Calculated properties

HF–HCl mixed-etchant cleavage of the Si-O bond of Si(OH)F2-OH in aqueous solution, reactants plus 3 explicit H2O, preformed etchant complex conc. 1 M, associative mechanism | ωB97M-V/SMD//B3LYP-D4 (remark: this method missed its lab check) | Gibbs energy of the product complex relative to the separated reactants (25 °C) 0.8 kJ/mol
TiSi2 [Cmcm], free-standing 0.95 nm diameter [001] nanowire, 18 atoms per repeat, as Ti6Si12, 300 K, current along the wire, by projection on atomic spheres | DFT (r2SCAN) (remark: magnetic here, unlike the bulk, perhaps spuriously; its moments gain little, and may vanish with more k-points) | share of the ballistic conductance (on the undercoordinated atoms) 70.0 %
(100) surface of MgO, initially bare, where 11.4 O per nm² are each replaced by 2 F, recoil ejection of MgF4 from the surface, outward-normal kick to the whole MgF4 group incl. shared ligands, 1 Mg-F and 7 F-Mg bonds to the surface, Mg 0.45 Å below the highest atom, 1.41 nm² cell, 0 K | PBEsol on r2SCAN geometries (remark: not checked against measurements; may be of another electronic state than r2SCAN's) | frozen-atom removal energy (to take neutral MgF4 far away with every atom frozen) 17.39 eV
tetragonal (P42/nmc) Hf0.25Zr0.75O2 with Sr on 6.25% of the cation sites and compensating vacancies on 3.12% of the O sites, stress-free, one quasi-random Zr23Hf7Sr2O62 cell | DFT (PBEsol) (remark: not checked against measurements; the tetragonal cell is distorted, and is tetragonal only on average; nearer to cubic than to tetragonal) | shortest edge of the pseudocubic cell 5.115 Å | middle edge of the pseudocubic cell 5.124 Å | longest edge of the pseudocubic cell 5.140 Å
ordered Hf0.5Zr0.5O2 [Pc, No. 7], substitutional Sr on the Hf site, polar orthorhombic phase, Hf and Zr in alternate (001) planes, charge -1, spin 1/2, about C1 symmetry, nucleus: Zr with 7 O at 2.03 to 2.29 Å, 4.01 Å from the atom with the most spin | hybrid DFT (HSE06) (remark: this charge is never the stable one) | quadrupole coupling eQVzz/h of ⁹¹Zr 23.7 MHz | field-gradient asymmetry η 0.51 | net spin on the atom (in its Voronoi cell) 0.009 electrons | net s spin on the atom (in its PAW sphere) 0.002 electrons | net p spin on the atom (in its PAW sphere) 0.003 electrons | net d spin on the atom (in its PAW sphere) 0.003 electrons
an α-In2Se3-type monolayer of Ga2Se2Te (Se-Ga-Se-Ga-Te from the bottom), relaxed from a polar start, fourfold metal below and sixfold above | DFT (LDA) (remark: not checked against measurements; rough, as the gap is nearly or fully closed; a negative gap means that bands overlap) | computed band gap 0.00 eV
Si-Si bond cleavage in SiH2(SiH3)-SiH3 (a cluster model of silicon) by F⁻ in aqueous solution, 6 added explicit waters, c(etchant) = 1 mol/L, along the associative path | ωB97M-V/SMD//B3LYP-D4 (remark: this method missed its lab check; the change with temperature is unreliable) | Gibbs energy barrier at 80 °C (largest rise from the reactants or any minimum reached first) 110.0 kJ/mol | log10 of the Eyring rate per bond in s⁻¹ (80 °C, 1 mol/L of etchant) -3.4
indium zinc oxide (amorphous, 1 In per 2 Zn), In atom (bonded to 6 O; 3.85 Å from the defect) at an O vacancy with two H 4.3 Å away (charge 0; as two H on metals; the missing O was bonded to 4 In; the metals nearest to the vacant site are In at 2.2 Å, In at 2.7 Å, In at 2.7 Å, In at 2.9 Å and Zn at 3.0 Å) | LAK on r2SCAN geometries (remark: such values missed their lab check, which had only other elements; a learned potential made the glass; includes a lasting rearrangement of the glass) | quadrupole coupling C_Q of ¹¹⁵In 199 MHz
gallium zinc oxide (amorphous, 5 Ga per 1 Zn), Ga atom (bonded to 4 O at 1.82 to 1.89 Å), pristine, quenched model 3 | r2SCAN with semicore states (remark: such values missed their lab check; a learned potential made the glass) | quadrupole coupling C_Q of ⁷¹Ga -18.4 MHz
amorphous In-Zn oxide (In:Zn = 1:1), H atom (neighbours Zn at 1.58 Å (which has 3 O), Zn at 1.88 Å (2 O); nearest O at 2.79 and 2.97 Å) at an O vacancy holding one H (charge -1; as H on metal; the missing O was bonded to 1 In and 2 Zn; nearest metals Zn at 1.8 Å, In at 2.4 Å, Zn at 2.4 Å, In at 3.4 Å and Zn at 3.7 Å) | DFT (r2SCAN) (remark: such values missed their lab check, which had only other elements; a learned potential made the glass; it may ionize in a larger cell; metals trap two of the electrons, and in HSE06 such forms are almost never as stable as charge +1) | quadrupole coupling C_Q of ²H 0.057 MHz | field-gradient asymmetry η 0.52
CoCl2(10-14) + 1 CoCl2 unit, reaction CoH* + Cl* → CoHCl(g) at the added Co atom (originally bonded to 4 Cl), lateral cell area of 1.49 nm² | r2SCAN+rVV10 (remark: not checked against measurements; a structure isn't fully relaxed) | desorption energy of the etch product 1.95 eV
a-In–Ga–Zn–O with cation ratio In:Ga:Zn = 3:2:1, O atom (bonded to 2 In and 1 Ga; 3.02 Å from the defect) at an O vacancy (charge +2; the missing O was bonded to 4 In; nearest metals In at 2.3 Å, In at 2.4 Å, In at 2.6 Å, In at 2.7 Å and Ga at 3.3 Å) | DFT (r2SCAN) (remark: such values missed their lab check; a learned potential made the glass; the structure isn't a minimum in HSE06) | quadrupole coupling C_Q of ¹⁷O 5.20 MHz | field-gradient asymmetry η 0.49
OH-terminated m-HfO2(-111) (terminal OH: 2.3 nm⁻², bridging OH: 2.3 nm⁻²), Si atom (bonded to 4 Br, and to 2 O of the surface) of intact adsorbed SiBr4, at a coverage of 0.76/nm² | HSE06 ΔSCF on r2SCAN+rVV10 geometries (remark: not checked against measurements; partly dissociated, with a bond stretched by over 18%; at best metastable, as a reacted form is lower) | core-level Si 2p3/2 binding-energy shift (relative to Si bonded to 4 Br in gaseous SiBr4) -1.74 eV
aqueous-phase silicon–nitrogen bond scission by two HF in silicon nitride modeled as the Si(NH2)2(OH)-NH2 cluster, reactants plus 3 explicit H2O, preformed etchant complex conc. 1 M, associative mechanism | r2SCAN-D4/SMD//B3LYP-D4 (remark: this method missed its lab check; ωB97M-V's Si-N barriers are far below those from measured etch rates) | Gibbs energy barrier at 25 °C (largest rise from the reactants or any minimum reached first) 46.2 kJ/mol | log10 of the Eyring rate per bond in s⁻¹ (25 °C, 1 mol/L of preassociated etchant) 4.7
indium zinc oxide (amorphous, 5 In per 1 Zn), In atom (bonded to 6 O at 2.10 to 2.44 Å), pristine, quenched model 7 | r2SCAN with semicore states (remark: such values missed their lab check, which had only other elements; a learned potential made the glass) | quadrupole coupling C_Q of ¹¹⁵In -256 MHz
anatase TiO2 with 2 Zn for Ti and 4 Sb for Ti in 12 formula units, lowest arrangement found, stress-free, space group Cc, the ideal anatase cell's axes a ≤ b | DFT (LDA) (remark: not checked against measurements) | lattice constant a 3.812 Å | lattice constant b 3.826 Å | lattice constant c 9.753 Å | volume per formula unit 35.56 Å³
an O vacancy with added F near the interface of SiO2 on the polar faces of GaN, 1.2 Å into the amorphous SiO2 from interface 1, the Ga face, (0001), of GaN against SiO2 | DFT (r2SCAN) (remark: one site in one model; one charge is only metastable; the same calculation in HSE06 missed its lab check) | transition level above valence band of GaN (+1/0) 2.39 eV
bare bixbyite In2O3(111), surface O atom (bonded to O and 2 In; 1.2 Å below the adsorbate-free surface's top heavy atom) beside reacted F2 (split into 2 × F (on In)), coverage 0.56 per nm² | r2SCAN on r2SCAN+rVV10 geometries (remark: other products may be lower) | Bader charge of O (ground state) -0.74 e
indium gallium oxide (amorphous, 1 In per 1 Ga), O atom (neighbours Ga at 1.92 Å (which has 5 O), In at 2.11 Å (5 O), In at 2.23 Å (6 O), In at 2.40 Å (4 O); 2.73 Å from the defect) at an O vacancy (charge 0; the missing O was bonded to 2 In and 1 Ga; nearest metals Ga at 1.6 Å, In at 2.0 Å, In at 2.3 Å, In at 3.6 Å and In at 3.7 Å), broadening of 1 eV, energy axis shifted so the ZnO peak matches experiment | r2SCAN with half a core hole (remark: not checked against measurements; a learned potential made the glass) | peak cross-section of the O K-edge absorption (1st of 3 peaks) 0.91 Mb | peak cross-section of the O K-edge absorption (2nd of 3 peaks) 1.21 Mb | peak cross-section of the O K-edge absorption (3rd of 3 peaks) 0.85 Mb
molybdenum phosphide (MoP) [P-6m2, No. 187], Ga dissolved, Δμ_i ≤ 0 and vacancy E_f ≥ 0 as the only bounds on the rich limits, no limits from other compounds | optB86b-vdW on r2SCAN geometries (remark: the same calculation in r2SCAN missed its lab check; this route is in doubt) | equilibrium activation energy of diffusion by Mo vacancies, from its most stable site (Mo-rich) 8.76 eV | equilibrium activation energy of diffusion by Mo vacancies, from its most stable site (P-rich) 4.65 eV
α-AlF3(01-12) with one extra AlF3 formula unit, ligand transfer F* + AlCl(CH3)2 → Cl* + AlF(CH3)2, which hands Cl to the added Al atom (originally bonded to 5 F; already with 2 Cl in place of as many F), lateral cell area of 1.92 nm² | r2SCAN+rVV10 | zero-point correction to the adsorption energy before reaction 0.02 eV | zero-point correction to the reaction energy (from the separated reactants to the separated products) -0.01 eV
amorphous Ga-Zn oxide (Ga:Zn = 2:1), O atom (neighbours Ga at 1.80 Å (which has 4 O), Ga at 1.81 Å (4 O), Zn at 2.01 Å (4 O)), defect-free, quenched sample 3, 1 eV broadening, energy scale calibrated to ZnO's measured peak | r2SCAN with half a core hole (remark: such values missed their lab check; a learned potential made the glass) | onset of the O K-edge absorption (where the cross-section reaches 0.25 Mb) 532.94 eV | centroid of the O K-edge absorption (over 528 to 548 eV) 539.46 eV | peak energy of the O K-edge absorption (1st of 3 peaks) 535.5 eV | peak energy of the O K-edge absorption (2nd of 3 peaks) 537.8 eV | peak energy of the O K-edge absorption (3rd of 3 peaks) 544.0 eV
β-Ga2O3, substitutional C on the O site neighboring substitutional Mg on the Ga site, defect charge +2, electron spin 1/2, O site with 3 O–Ga bonds averaging 1.91 Å and Ga site with 6 Ga–O bonds averaging 2.00 Å, symmetry approx. C1 | r2SCAN on HSE06 geometries | net spin on all the C atoms 0.66 electrons | net spin on all the Ga atoms 0.08 electrons | net spin on all the Mg atoms 0.01 electrons | net spin on all the O atoms 0.26 electrons
intergranular diffusion of Ti along the Σ5 (001) twist grain boundary of fcc Al | DFT (r2SCAN) (remark: this method missed its lab check) | energy of the substitutional Ti above the most stable state of Ti there 0.00 eV | energy of the pair of substitutional Ti and a vacancy on Al sites above the most stable state of Ti there 0.54 eV | energy of the Ti interstitial or interstitialcy above the most stable state of Ti there 1.22 eV